First-principles data

compound & space group & system & theory & remark & result \\
\hline
a-GaZnO (Ga:Zn = 1:1) & - & O atom (bonded to 1 Ga and 2 Zn; 1.85 Å from the defect) at interstitial H (charge +1; as a hydroxyl; nearest metals Ga at 2.4 Å, Ga at 2.4 Å, Zn at 2.5 Å, Zn at 2.6 Å and Zn at 2.9 Å) & HSE06 on r²SCAN geometries & such values missed their lab check; a learned potential made the glass; the sign means little, as η is near 1 & nuclear quadrupole coupling constant C_Q of ¹⁷O -4.52 MHz \\
polar orthorhombic (Pca21) ZrO2 with uncompensated vacancies on 1.56% of the O sites & - & (001) film at 0% biaxial strain, Zr32O63 cell, uniform polarization reversal with the polar and spacer layers swapping roles & LDA & the same calculation in r2SCAN+rVV10 missed its lab check; real films switch at far lower fields & intrinsic switching field from the maximum slope of the energy path, forward 11.1 MV/cm; E_c,int from the path's maximum slope, backward direction 9.5 MV/cm \\
4H-SiC & - & Cl on the C site adjacent to As on the Si site, on the hexagonal site of C and the hexagonal site of Si, net spin 1 μB at charge +1 and 0 μB at charge 0 & HISS & depends on the cell's size; such values missed their lab check & relaxation energy in charge state +1, from the equilibrium geometry of charge state 0 0.59 eV; S (q = +1, from the q = 0 geometry) 9.2; effective vibrational energy ħΩ of the charge +1 state along the +1/0 configuration coordinate 60 meV; relaxation energy in charge state 0, from the equilibrium geometry of charge state +1 0.42 eV; S (q = 0, from the q = +1 geometry) 6.2; effective vibrational energy ħΩ of the charge 0 state along the +1/0 configuration coordinate 61 meV \\
(101) surface of α-cristobalite SiO₂ with 4.9 Q³ silanols/nm² & - & band of the bend of OH bonded to Si (the higher in wavenumber of 2 such; one mode per cell) at the reacting site after the step O-HfBr3* + H2O → O-HfBr2(OH)* + HBr (earlier: HfBr4 binds at O-H and loses Br as HBr), 1.6 nm² cell & PBEsol & such values missed their lab check in r2SCAN+rVV10; the product may have lower forms & vibrational frequency in the harmonic approximation 1048 1/cm \\
GeS₂ (amorphous) & - & reaction Ge-S + HCl → Ge-Cl + H-S of one molecule with one Ge-S bond, at one 2.27 Å bond picked as typical, with the attacked Ge bonded to 4 S, and the leaving S to 2 Ge at an angle of 82° to the bond & rev-vdW-DF2 on r²SCAN+rVV10 geometries & the same calculation in r2SCAN+rVV10 missed its lab check on reaction energies; a learned potential made the glass & product-state energy with the free molecule plus empty glass as the zero of energy (negative = more stable) -0.16 eV \\
SiHF₂_ads → SiHF_ads + F_ads on silicon-terminated Mo₅Si₃(110) & - & - & rev-vdW-DF2 & not checked against measurements & reaction energy at infinite separation of the adsorbed species 0.66 eV \\
reaction Al(acac)Cl* → Al(acac)* + Cl* on Al-terminated Ni2Al3(10-11) & - & acac: acetylacetonate & harmonic transition-state theory on optB88-vdW//rev-vdW-DF2 & the same calculation in rev-vdW-DF2 missed its lab check on barriers; the saddle has no imaginary mode on a rigid slab & log10(k_1/s⁻¹), forward step, T = 200 °C 5.6; log10(k_1/s⁻¹), forward step, T = 300 °C 6.8; log10(k_1/s⁻¹), forward step, T = 400 °C 7.6; log₁₀(k_−1/s⁻¹), reverse step, per site with θ = 1 for each reacting adsorbate, T = 300 °C 8.3 \\
monoclinic HfO₂(001) hydroxylated to 7.6 bridging OH nm⁻² & - & ordered monolayer of the aminosilane C22H49NSi (O-H* + R-SiMe2(NMe2) → O-SiMe2R* + HNMe2, R = octadecyl), 2.53 molecules per nm², 2 per cell & r²SCAN+rVV10 on rev-vdW-DF2 geometries & not checked against measurements & average reaction energy per adsorbate (uncoated surface and gas as reference, negative = favourable) -2.11 eV \\
a-In–Ga–Zn–O with cation ratio In:Ga:Zn = 1:3:6 & - & In atom (bonded to 5 O; 3.01 Å from the defect) at an O vacancy (charge 0; the missing O was bonded to 3 In and 1 Zn; nearest metals In at 2.0 Å, Zn at 2.4 Å, In at 2.5 Å, In at 2.5 Å and In at 3.0 Å) & LAK on r²SCAN geometries & such values missed their lab check, which had only other elements; a learned potential made the glass; it may ionize in a larger cell & ¹¹⁵In quadrupolar coupling constant C_Q -180 MHz \\
rearranged model of OH-containing a-Al₂O₃ with HCl adsorbed at an areal density of 0.9 nm⁻² & - & reaction HCl(g) → HCl(surface, split or whole), 1.11 nm² cell & RPBE//r²SCAN+rVV10 & not checked against measurements; a rebuilt layer, which a real surface needn't reach; one patch of a glass that a learned potential made & mean ΔE_rxn from zero up to this coverage -1.13 eV \\
Hf-doped layered hexagonal ZnO with charge-compensating cation vacancies (Hf on 4.17%, vacancies on 4.17% of cation sites), layers held flat & - & stress-free, one quasi-random Zn44Hf2O48 cell & r²SCAN+rVV10 & - & average effective coordination number of Zn 4.3; average bond length of Zn 2.019 Å; average effective coordination number of Hf 4.5; average bond length of Hf 2.002 Å; average effective coordination number of O 4.2; average bond length of O 2.019 Å \\
hydroxylated β-Ga2O3(010), with 5.8 terminal OH and 5.8 bridging OH per nm² & - & C atom (in CH3O3S; bonded to 3 H and S) of the adsorbed product of the step OH* + MeSO3H → O3SMe* + H2O, coverage 0.73 per nm² & r²SCAN ΔSCF on r²SCAN+rVV10 geometries & not checked against measurements; the product may have lower forms & C 1s core-level shift relative to C bonded to 3 H and S in gas-phase MeSO3H -1.44 eV; initial-state part of the C 1s shift (relative to C bonded to 3 H and S in gaseous MeSO3H) -0.40 eV; final-state (screening) part of the C 1s shift (relative to C bonded to 3 H and S in gaseous MeSO3H) -1.04 eV \\
wurtzite GaN & No. 186 & N-site vacancy adjacent to Sn on the Ga site, in its lowest form at each charge & r2SCAN & not checked against measurements & relaxation volume ΔV_rel of the +1 charge state, Fermi energy at the valence band edge 5.3 Å3; relaxation volume in charge state +1 with the Fermi level at the conduction band minimum 11.0 Å3; formation energy shift per percent of tensile biaxial (001) strain, q = +1, at E_F = E_V -102 meV/%; strain derivative of the defect formation energy for uniaxial stress along [100] (tensile strain positive), charge state +1, E_F at the VBM, minimum over defect orientations -79 meV/%; formation energy change per unit tensile strain under [100] uniaxial stress, highest value over orientations, q = +1, E_F at the valence band maximum 17 meV/% \\
cubic RuAl & No. 221 & interstitial C paired with Cu substituting for Ru, CsCl type structure, 108-site supercell, 4.70 Å apart, sharing 1 host neighbour, C beside 2 Al and 4 Ru & r2SCAN & - & minimum C-Al distance 1.93 Å \\
a-In–Ga–Zn–O with cation ratio In:Ga:Zn = 1:2:1 & - & O atom (bonded to 2 Ga and 1 Zn; 3.55 Å from the defect) at interstitial H (charge -1; as H on metal; nearest metals Zn at 1.6 Å, Zn at 1.8 Å, Zn at 2.9 Å, In at 3.3 Å and Ga at 3.5 Å) & r2SCAN & not checked against measurements; a learned potential made the glass; usually not the lowest form at this charge; includes a lasting rearrangement of the glass; without the cell's charged background, about 0.2 eV higher per unit of positive charge; with the core hole its sign may differ & initial-state O 1s core-level shift (CLS) from the mean O binding energy in the defect-free film 0.03 eV; initial-state chemical shift of the O 1s XPS binding energy from the same atom's defect-free value -0.03 eV \\
aqueous ligand substitution [Pt(OH)₄(H₂O)₂] + C₃H₄N₂ → [Pt(C₃H₄N₂)(OH)₄(H₂O)] + H₂O & - & ligand, in any protonation state: imidazole & LC-ωPBE-D3(BJ)/SMD//B3LYP-D4 with no outer waters & not checked against measurements, and ωB97M-V/SMD's mean absolute error on binding constants is 9.3 log units & base-10 logarithm of the equilibrium constant at 25 °C 13.2 \\